Computed values

Q: What does r2SCAN+rVV10 give for Lu$_{4}$CoCl$_{5}$ (lutetium cobalt chloride) [C2/m]?
A: The NN Lu–Co separation is 2.50 Å and the NN Lu–Cl separation is 2.67 Å.

Q: What does r2SCAN give for the Zr-Pd-Cd compound ZrPd$_{2}$Cd [Fm-3m]?
A: The NN Pd–Cd separation is 2.84 Å and the NN Zr–Pd separation is 2.84 Å.

Task: estimate the r2SCAN result for the Ba-Au-Ga compound BaAu$_{2}$Ga [Pmmn].
Answer: NN Au–Ga separation 2.70 Å and NN Ba–Au separation 3.42 Å

Q: What does r2SCAN give for SrRhGe (strontium rhodium germanide) [P2$_{1}$3]?
A: The NN Rh–Ge separation is 2.38 Å and the NN Sr–Rh separation is 3.09 Å.

Task: estimate the r2SCAN+U result for TlFeIrO$_{6}$ (thallium iron iridium oxide) [P312].
Answer: NN Ir–O separation 1.93 Å, NN Fe–O separation 1.99 Å and NN Tl–O separation 2.28 Å

Task: estimate the r2SCAN result for cubic perovskite cesium magnesium fluoride.
Answer: NN Mg–F separation 2.10 Å and NN Cs–F separation 2.97 Å

Task: estimate the r2SCAN result for MnPdSi (manganese palladium silicide) [P-62m].
Answer: NN Pd–Si separation 2.41 Å and NN Mn–Si separation 2.63 Å

Task: estimate the r2SCAN result for the Y-Sn compound YSn$_{5}$ [Pmmn].
Answer: Sn–Sn nearest-neighbor distance 3.10 Å and NN Y–Sn separation 3.18 Å

Q: What does r2SCAN give for the Ba-Ag-Zn compound Ba$_{12}$Ag$_{6}$Zn [Im-3]?
A: The Ag–Ag nearest-neighbor distance is 2.85 Å, the NN Ba–Ag separation is 3.31 Å and the NN Ba–Zn separation is 4.16 Å.

Task: estimate the r2SCAN+U result for RbPu$_{3}$F$_{10}$ (rubidium plutonium fluoride) [C2/m].
Answer: NN Pu–F separation 2.29 Å and NN Rb–F separation 2.88 Å

Task: estimate the r2SCAN+rVV10 result for C$_{17}$H$_{17}$N$_{3}$OS [P-1].
Answer: NN C–H separation 1.08 Å, NN C–O separation 1.24 Å, NN C–N separation 1.29 Å, C–C nearest-neighbor distance 1.37 Å and NN C–S separation 1.73 Å

Task: estimate the r2SCAN+U result for Ba$_{3}$Hf$_{2}$VO$_{9}$ (barium hafnium vanadium oxide) [C2/m].
Answer: NN V–O separation 1.89 Å, NN Hf–O separation 2.05 Å and NN Ba–O separation 2.84 Å

Q: What does r2SCAN give for ZrPdSi (zirconium palladium silicide) [P2$_{1}$/m]?
A: The NN Pd–Si separation is 2.48 Å and the NN Zr–Si separation is 2.75 Å.

Task: estimate the r2SCAN result for the Zr-Co compound Zr$_{2}$Co [Pnma].
Answer: NN Zr–Co separation 2.47 Å

Task: estimate the r2SCAN result for Li$_{4}$CeY$_{3}$S$_{8}$ (lithium cerium yttrium sulfide) [R-3m].
Answer: NN Li–S separation 2.70 Å, NN Y–S separation 2.74 Å and NN Ce–S separation 2.82 Å

Task: estimate the r2SCAN result for NaPuMo$_{2}$O$_{8}$ (sodium plutonium molybdenum oxide) [I-4].
Answer: NN Mo–O separation 1.78 Å, NN Pu–O separation 2.43 Å and NN Na–O separation 2.49 Å

Q: What does r2SCAN give for CaY3Zn4 [P4/mmm]?
A: The NN Y–Zn separation is 3.07 Å and the NN Ca–Zn separation is 3.13 Å.

Q: What does r2SCAN give for the Sr-Mg-Zn-Al compound Sr$_{2}$MgZn$_{3}$Al$_{4}$ [P-4m2]?
A: The NN Zn–Al separation is 2.57 Å, the NN Mg–Al separation is 2.72 Å and the NN Sr–Zn separation is 3.34 Å.

Task: estimate the r2SCAN result for Pd4Au3Ga [I4/mmm].
Answer: NN Pd–Au separation 2.70 Å and NN Pd–Ga separation 2.70 Å

Task: estimate the r2SCAN result for the Ba-Pt-Au compound Ba$_{8}$PtAu$_{3}$ [C222].
Answer: NN Ba–Pt separation 3.13 Å and NN Ba–Au separation 3.26 Å

Task: estimate the r2SCAN+rVV10 result for FrTl$_{2}$IF$_{2}$ [P2$_{1}$/m].
Answer: NN Tl–F separation 2.41 Å, NN Fr–F separation 2.98 Å and NN Tl–I separation 3.38 Å

Q: What does r2SCAN give for MgAg2 [I4/mmm]?
A: The NN Mg–Ag separation is 2.84 Å.

Q: What does r2SCAN+rVV10 give for C$_{17}$H$_{15}$NO$_{2}$S [P-1]?
A: The NN H–N separation is 1.03 Å, the NN C–H separation is 1.08 Å, the NN C–O separation is 1.24 Å, the C–C nearest-neighbor distance is 1.34 Å and the NN C–S separation is 1.76 Å.

Task: estimate the r2SCAN result for the La-Ru-Sn compound LaRuSn$_{3}$ [I4mm].
Answer: NN Ru–Sn separation 2.51 Å and NN La–Sn separation 3.44 Å

Task: estimate the r2SCAN+U+rVV10 result for Mn$_{2}$GeI$_{6}$ [P-31m].
Answer: NN Mn–I separation 2.92 Å and NN Ge–I separation 2.99 Å

Task: estimate the r2SCAN+U result for Mn2PtO6 [P321].
Answer: NN Mn–O separation 1.90 Å and NN Pt–O separation 1.97 Å

Task: estimate the r2SCAN+rVV10 result for Cs2ZnBr4 [Pnma].
Answer: NN Zn–Br separation 2.39 Å and NN Cs–Br separation 3.56 Å

Task: estimate the r2SCAN+rVV10 result for Rb3AcSc2Te6 [C2/m].
Answer: NN Sc–Te separation 2.99 Å, NN Ac–Te separation 3.28 Å and NN Rb–Te separation 3.49 Å

Task: estimate the r2SCAN result for the Ba-Rh-Zn compound Ba$_{2}$RhZn [P2$_{1}$/m].
Answer: NN Rh–Zn separation 2.52 Å and NN Ba–Rh separation 3.14 Å

Task: estimate the r2SCAN result for La$_{2}$Pd$_{9}$Sb$_{3}$ (lanthanum palladium antimonide) [Cmcm].
Answer: NN Pd–Sb separation 2.62 Å and NN La–Pd separation 3.09 Å

Q: What does r2SCAN+U+rVV10 give for C$_{4}$H$_{20}$Cl$_{4}$CoN$_{2}$O$_{4}$ [P-1]?
A: The NN H–O separation is 0.98 Å, the NN N–H separation is 1.03 Å, the NN H–C separation is 1.09 Å, the NN Co–O separation is 2.07 Å and the NN H–Cl separation is 2.12 Å.

Q: What does r2SCAN give for WRhP$_{2}$ (tungsten rhodium phosphide) [P6$_{3}$/mmc]?
A: The NN Rh–P separation is 2.41 Å and the NN W–P separation is 2.47 Å.